With transition-state theory on ωB97M-V//r2SCAN+rVV10 (no better than guessing on published processes), we obtain for the initial uptake of tetrakis(dimethylamido)hafnium after the inhibitor (dimethylamino)trimethylsilane (100 Pa; a layer with a one-molecule gap in each cell wherever it stays) on Si0.5Ge0.5(100)-(2×1), with one H on each dimer atom versus amorphous HfO2 with 6.7 OH per nm² (precursor supplied at 10 Pa) (remark: r2SCAN+rVV10 missed its lab check on sticking probabilities; first steps on ideal surfaces, not a film's selectivity; one patch of a glass that a learned potential made; this approach missed its lab check on selectivity; uptake on H-terminated SiGe may be too low; uptake on HfO2 is rough) a log10 of the uptake rate on H-terminated SiGe over that on HfO2 (150 °C) of -4.4, a log10 of the uptake rate on H-terminated SiGe over that on HfO2 (250 °C) of -4.8 and a log10 of the uptake rate on H-terminated SiGe over that on HfO2 (350 °C) of -5.0.